Simulation summary

| compound | space group | theory | result |
|---|---|---|---|
| monoclinic TaTeS | No. 11 | r2SCAN+rVV10 | layer thickness between outermost nuclei 3.66 Å; layer spacing in the crystal 6.76 Å; shortest contact between layers 3.77 Å |
| monoclinic Al2Si2O9H4 | No. 9 | r2SCAN+rVV10 | layer thickness between outermost nuclei 5.26 Å; layer spacing in the crystal 7.13 Å; shortest contact between layers 1.93 Å |
| hexagonal ZrS2 (zirconium disulfide) | No. 186 | r2SCAN+rVV10 | layer thickness between outermost nuclei 2.88 Å; layer strain when freed 0.0 %; layer spacing in the crystal 5.93 Å; shortest contact between layers 3.71 Å |
| rhombohedral InSiTe | No. 166 | r2SCAN+rVV10 | layer thickness between outermost nuclei 8.83 Å; layer strain when freed 0.0 %; layer spacing in the crystal 12.26 Å; shortest contact between layers 4.16 Å |
| monoclinic PtSrBa | No. 12 | r2SCAN+rVV10 | layer thickness between outermost nuclei 3.33 Å; layer spacing in the crystal 7.26 Å; shortest contact between layers 4.63 Å |
| hexagonal MoSe2 (molybdenum diselenide) | No. 187 | r2SCAN+rVV10 | layer thickness between outermost nuclei 3.31 Å; layer strain when freed 0.0 %; layer spacing in the crystal 6.75 Å; shortest contact between layers 3.75 Å |
| tetragonal ordered BaIrGe0.5Si0.5 | No. 99 | r2SCAN+rVV10 | layer thickness between outermost nuclei 5.61 Å; layer strain when freed 0.0 %; layer spacing in the crystal 9.73 Å; shortest contact between layers 4.97 Å |
| triclinic C12H10CoN8 | No. 2 | r2SCAN+rVV10 | layer thickness between outermost nuclei 10.01 Å; layer spacing in the crystal 9.40 Å; shortest contact between layers 2.27 Å |
| monoclinic AlPS4 (aluminum thiophosphate) | No. 12 | r2SCAN+rVV10 | layer thickness between outermost nuclei 3.67 Å; layer spacing in the crystal 6.15 Å; shortest contact between layers 3.63 Å |
| trigonal ZrZnCl6 | No. 163 | r2SCAN+rVV10 | layer thickness between outermost nuclei 2.83 Å; layer strain when freed 0.3 %; layer spacing in the crystal 5.87 Å; shortest contact between layers 3.65 Å |
| monoclinic ordered TiTe0.5Se1.5 | No. 6 | r2SCAN+rVV10 | layer thickness between outermost nuclei 3.31 Å; layer strain when freed 0.0 %; layer spacing in the crystal 6.32 Å; shortest contact between layers 3.68 Å |
| monoclinic TiTeSe | No. 12 | r2SCAN+rVV10 | layer thickness between outermost nuclei 3.49 Å; layer strain when freed -0.2 %; layer spacing in the crystal 6.43 Å; shortest contact between layers 3.78 Å |